DFT results

r²SCAN gives SrBaNa3N (space group P3m1) an electrical resistivity of a square nanowire 8 nm wide at room temperature (r2SCAN) of 19.8 μΩ-cm.